Computed values

compound  space group  functional  remark  B/G  longitudinal speed of sound [km s⁻¹]  transverse wave speed cT [km s⁻¹]  Debye velocity [km s⁻¹]  TD [K]  amorphous limit of the lattice thermal conductivity [W/(m K)]
Hf3Pt2AuZn3  P-62m  DFT (r2SCAN)  metallic, and in good metals electrons carry most of the heat  2.74  4.10  2.03  2.28  263  0.68